First-principles data

Task: estimate the DFT-LDA result for Sb substituting for Sn in Ba3Pt4Sn4 (I-43m) (12.5% Sb).
Answer: DOS near EF (about ±0.4 eV) 0.575 states/eV per atom

Task: estimate the DFT-LDA result for tetragonal intermetallic MgSc3Ru2 (P4/mmm).
Answer: DOS near EF (about ±0.4 eV) 0.591 states/eV per atom

Q: What does r²SCAN+SOC give for a Ni-for-Si substitution in Mn5Si3-type Y5Si3 (1 in every 12 substituted)?
A: The DOS near EF (about ±0.4 eV) is 0.642 states/eV per atom.

Task: estimate the HSE06 hybrid DFT result for Ni substituting for Pd (site 3 of 4) in Pd20Te7 (R-3) (1 in 20).
Answer: DOS near EF (about ±0.4 eV) 0.331 states/eV per atom

Task: estimate the vdW-DF-cx result for a Lu-for-La substitution in orthorhombic intermetallic LiLaSn2 (Cmcm) (12.5% Lu doping).
Answer: DOS near EF (about ±0.4 eV) 0.314 states/eV per atom

Task: estimate the HSE06 hybrid DFT result for Bi substituting for Ge in Cu2GeS3 (Imm2) (1 in 5).
Answer: DOS near EF (about ±0.4 eV) 0.235 states/eV per atom

Task: estimate the r²SCAN+SOC result for neutral interstitial Sn in monoclinic TiSn2TaSe8 (titanium tin tantalum selenide) (C2/m) (24-atom supercell).
Answer: DOS near EF (about ±0.4 eV) 0.347 states/eV per atom

Task: estimate the r²SCAN-L result for a Br-for-S substitution in 3R-lithium titanium disulfide (5.56% Br doping).
Answer: DOS near EF (about ±0.4 eV) 0.513 states/eV per atom

Q: What does HSE06 hybrid DFT give for tetragonal intermetallic Sc2AgZn (P4/mmm)?
A: The DOS near EF (about ±0.4 eV) is 0.542 states/eV per atom.

Task: estimate the r²SCAN+rVV10 result for a neutral vacancy on the Se sublattice (next to 3 Cr and 1 Cu) in tetragonal CuCr5Se8 (copper chromium selenide) (I-4m2) (28-atom supercell).
Answer: DOS near EF (about ±0.4 eV) 0.274 states/eV per atom, spin polarization ratio near the Fermi energy 95.58 %, M_tot per cell 32 Bohr magnetons and largest local spin magnetic moment μ_spin 3.479 Bohr magnetons

Q: What does r2SCAN meta-GGA give for a La-for-Eu substitution (site 3 of 3) in monoclinic europium(III) oxide (1 in every 12 substituted)?
A: The DOS near EF (about ±0.4 eV) is 0.505 states/eV per atom, the spin polarization ratio near the Fermi energy is 99.98 %, the M_tot per cell is 66 Bohr magnetons and the largest local spin magnetic moment μ_spin is 6.058 Bohr magnetons.

Task: estimate the DFT (PBEsol) result for tetragonal ordered Hf0.5Ti1.5Pd (P4mm).
Answer: DOS near EF (about ±0.4 eV) 0.751 states/eV per atom

Q: What does DFT (PBEsol) give for monoclinic Sc2Al4As5Se (C2)?
A: The DOS near EF (about ±0.4 eV) is 0.208 states/eV per atom, the Hill shear modulus is 43.40 GPa, the VRH Young's modulus is 111.5 GPa, the formation energy referenced to the C2/m phases of Sc6As5Se and Al6As5Se is 82.06 meV atom⁻¹, the Poisson's ratio (Hill) is 0.284 and the longitudinal acoustic velocity (polycrystalline average) is 5.505 km s⁻¹.

Task: estimate the HISS result for a neutral interstitial C atom in tetragonal La2H5 (lanthanum hydride) (I41/amd) (28-atom supercell).
Answer: DOS near EF (about ±0.4 eV) 0.002 states/eV per atom

Task: estimate the DFT-LDA result for an Al-for-Ga substitution (8-fold site) in tetragonal intermetallic Ca2Au4AgGa3 (P-4m2) (16.7% Al doping).
Answer: DOS near EF (about ±0.4 eV) 0.430 states/eV per atom

Task: estimate the HSE06 hybrid DFT result for a neutral S vacancy (4-fold site) in Sc3S4 (I4/mmm) (35-atom cell).
Answer: DOS near EF (about ±0.4 eV) 0.312 states/eV per atom